Calculated properties

bare α-Al2O3(0001), reaction AlCl3(py)* + pyridine(g) → AlCl3(py)2* (py = pyridine) at a top Al atom (originally bonded to 3 O), 1.37 nm² cell | rev-vdW-DF2//r2SCAN+rVV10 (remark: not checked against measurements; a state may be metastable; crowded by its periodic images) | reaction energy for uptake of the ligand -0.61 eV
one H atom on free-standing pristine monolayer 1H-WS2 | transition-state theory on r2SCAN+rVV10 (remark: not checked against measurements; bonds of the sheet break open; the atom probably desorbs more easily than it passes; rough, by a factor of ten or more; no tunnelling) | log10 of the rate constant in s⁻¹ for crossing the barrier through the sheet from the landing site at 25 °C -3.6 | base-10 logarithm of the rate prefactor in s⁻¹ for passing through the sheet from the landing position, T = 25 °C 13.4 | log10 of the rate constant in s⁻¹ for crossing the barrier through the sheet from the landing site at 400 °C 5.7 | base-10 logarithm of the rate prefactor in s⁻¹ for passing through the sheet from the landing position, T = 400 °C 13.2
Ru [P63/mmc], interstitial C next to a vacancy of Ru | PBEsol + defect scattering theory | isotropic average of the dilute-limit defect resistivity per at.% 8.37 μΩ cm per at.%
a shorted capacitor of polar (Pca21) Hf0.5Zr0.5O2 (001) between Mo(110) electrodes, 8 cation planes thick, ordered alloy, bcc Mo strained to fit the film, single domain, polarization counted from cubic fluorite, with Ge in place of all the outermost cations at its top interface, polarized toward the top interface, at the interface that the polarization points away from | r2SCAN+rVV10 (remark: not checked against measurements; an interface reacted) | distance along the interface normal from the film's last cations to the 1st electrode layer 2.77 angstrom | first-layer buckling of the electrode 0.28 angstrom | Q_Bader/A of the electrode's nearer half 2.97 e/nm² | average Bader charge of the film's outermost O atoms -1.25 e | Δz_max of the film's O beyond its outermost cations 1.47 angstrom
hydrogenated amorphous carbon (a-C:H, 36 at.% H, C96H54 cell), reaction C=C + NH3 → C(NH2)-CH of one molecule with one C=C bond, at one 1.35 Å bond picked for a low transition state and for a low product, with the attacked C bonded to 1 H and 2 C, and the double bond's other C to 1 H and 2 C at angles of 118° and 126° to the bond, at the transition state | r2SCAN+rVV10 (remark: the glass is a bond-switching model) | Bader effective charge of the C being attacked 0.26 e | atoms-in-molecules charge of the double bond's other C -0.29 e | Bader charge on the N atom of the molecule -1.16 e | atoms-in-molecules (AIM) net charge of the transferred hydrogen 0.43 e
rhombohedral perovskite AlLaO3, Cr_Al, total spin moment of 1 μB in the +2 charge state and 2 μB in the +1 charge state | HISS (remark: this method missed its lab check) | charge-state transition level (2+/+) referenced to the VBM 0.41 eV | charge-state transition level (2+/+) under the CBM 5.75 eV
bare Mo(110), surface Mo atom (bonded to 10 Mo, and to Br of the adsorbate; level with the adsorbate-free surface's top heavy atom; one of 3 alike) beside adsorbed atomic Br, coverage 0.89 per nm² | r2SCAN+rVV10 | smallest bond length d(Mo–Mo) 2.66 angstrom | largest bonded Mo–Mo distance 3.16 angstrom | length of the Mo-Br bond to the adsorbed species 2.70 angstrom
dried amorphous SiO2 substrate with exposed, strained silicon sites and 1.4 × 10¹⁴ free OH groups per cm², Si atom (bonded to 4 O) of intact adsorbed Si(OEt)4, surface coverage 0.69 nm⁻² | HSE06 ΔSCF on r2SCAN+rVV10 geometries (remark: its lab check passed, but had no case like this; one small patch, and a learned potential made the glass; the surface is metastable, as it has a lower form; at best metastable, as a reacted form is lower) | Si 2p3/2 BE (vs. E_vac of the adsorbate-free surface, one-point calibration to experiment) 109.08 eV | silicon 2p3/2 core-electron binding energy shift (ΔCEBE) from the same level in the substrate 0.22 eV
4H-CSi, (Cl_C–C_Si) defect complex, ground-state configuration in each charge state | DD-r2SCAN (remark: not checked against measurements) | relaxation volume in charge state +2 with the Fermi level at the valence band maximum 2.1 Å^3 | relaxation volume at charge +2, Fermi level at the bottom of the conduction band 3.1 Å^3 | formation energy shift per percent of tensile biaxial (001) strain, q = +2, at EF = EV -179 meV/% | minimum ∂E_form/∂ε over orientations, uniaxial tension along [100] with lateral relaxation, charge state +2, Fermi level at Ev -115 meV/% | max ∂E_form/∂ε for [100] uniaxial stress, tension positive, maximum taken over orientations, charge state q = +2, εF = VBM 15 meV/%
Si, (Si_i–Sb_Si) defect complex, spin state with total moment 0 μB for defect charge +1 and 1 μB for defect charge 0, metastable form of the defect at charge +1 | HSE06 hybrid DFT (remark: it has rearranged away from the named sites; such values missed their lab check) | emission linewidth at 0 K for electron capture by the +1 charge state 0.06 eV | photoluminescence linewidth at 0 K for recombination of a valence-band hole with the defect in charge state 0 0.05 eV
baddeleyite (O2Zr), (Nb_Zr–Mg_Zr) defect complex, charge -2, spin 1/2, about C1 symmetry, nucleus: O with 1 Zr at 1.98 Å, 1 Nb at 1.99 Å and 1 Mg at 2.16 Å, 1.99 Å from the atom with the most spin | PBEsol on HSE06 geometries | a_iso(¹⁷O) 4.72 MHz | electron–nuclear dipolar coupling constant T for ¹⁷O (A∥ = A_iso + 2T) -3.26 MHz | Voronoi spin population of the atom 0.035 electrons
non-crystalline SiO2 with 1 mol of OH per 6 mol of Si (simulation cell Si36O75H6), reaction Si-OH + HBr → Si-Br + H2O of one molecule with one Si-OH bond, lowest value found among bonds of this type | PBE0-D3(BJ) on r2SCAN+rVV10 geometries (remark: barely checked against measurements; the glass is a bond-switching model; probably about 0.2 eV too low, to judge by coupled cluster on molecules) | transition state energy ETS (referenced to the free gas and pristine glass) 0.57 eV
V_S + 2F defect close to the a-Al2O3/1L-MoS2 interface, defect depth 1.5 Å from interface 1, host monolayer MoS2 | HSE06+D3(BJ) (remark: one site in one model; includes a wider rearrangement of the stack; its depth differs with its charge; not checked against measurements) | EB (positive = exothermic binding) from 2 atomic F, same charge 0 on both sides of the reaction 7.86 eV | binding energy (positive if bound) relative to 2 free F atoms (Fermi level at the VBM of monolayer MoS2) 7.75 eV | binding energy (positive if bound) relative to 2 free F atoms (Fermi level at mid-gap of monolayer MoS2) 7.86 eV
inward diffusion of O at the Ni/Si-terminated NiSi(010) surface, axes b < a < c, the most weakly bound atom of an adsorbed layer of 5.2 O atoms/nm² (3 per cell), with the others left on the surface, from its most stable site on the surface to that up to 2.15 Å deep | rev-vdW-DF2 (remark: not checked against measurements; a lower route may have been missed) | overall barrier height excluding zero-point energy 2.18 eV | zero-point energy (ZPE) contribution to the activation barrier -0.03 eV | prefactor of the rate constant at 300 °C 7.3e+12 s⁻¹
IrSi [Pnma, orthorhombic], antimony impurity atoms dissolved, chemical potentials bounded by the elemental phases or spontaneous vacancy formation, competing compounds not considered | RPBE on r2SCAN geometries (remark: not checked against measurements) | activation energy for interstitial diffusion at equilibrium under Ir-rich conditions, referenced to the most stable site 5.26 eV | activation energy for interstitial diffusion at equilibrium under Si-rich conditions, referenced to the most stable site 3.93 eV
gaseous PhSH, name: benzenethiol | binary-encounter-Bethe (BEB) theory on G0W0 levels//ωB97X-D3(BJ) (remark: not checked against measurements) | electron-impact ionisation rate coefficient for Maxwellian electrons at kT = 2 eV 7.3e-16 m³/s | electron-impact ionisation rate coefficient for Maxwellian electrons at kT = 3 eV 5e-15 m³/s | electron-impact ionisation rate coefficient for Maxwellian electrons at kT = 5 eV 2.8e-14 m³/s | electron-impact ionisation rate coefficient for Maxwellian electrons at kT = 10 eV 1.4e-13 m³/s